Simulation summary

When the (0 1 0) facet of orthorhombic W3Ge2Si4 (Fmm2) (6.9-Å-thick slab) is calculated with PET-OMAD-S (machine-learned potential), the specific surface energy is 1.92 J m⁻².
When the (11-20) surface of CdZnSe2 (R3m) (8.3 Å film) is calculated with GGA-PBEsol, the specific surface energy is 0.32 J m⁻².
When the (11-20) facet of trigonal CSi2 (P3m1) (9.6-Å-thick slab) is calculated with LDA (remark: doubtful: it includes the strain energy of another functional's geometry), the specific surface energy is 1.58 J m⁻².
We ran GGA-PBE on the (11-20) facet of rhombohedral SrLi4CTe (R3m) (8.5-Å-thick slab) (remark: doubtful: the cells may differ in a second way, such as a distortion that only some of them made, so their differences needn't come from the stated change) and found that its specific surface energy is 0.19 J m⁻².
We ran PET-OMAD-S (machine-learned potential) on the (1 1 0) facet of B1 zinc oxide (6.0-Å-thick slab) and found that its specific surface energy is 1.50 J m⁻².
When the (110) surface of Co2PtNiAl4 (P4/mmm) (9.9 Å film) is calculated with PET-OMat-S (machine-learned potential), the specific surface energy is 1.72 J m⁻².
We ran GGA-PBEsol on the (100) surface of PtGe4 (P4/nbm) (12.0 Å film) and found that its specific surface energy is 0.99 J m⁻².
We ran GGA-PBEsol on the (1 0 0) facet of monoclinic TiWNi4 intermetallic (C2/m) (15.4-Å-thick slab) and found that its specific surface energy is 2.91 J m⁻².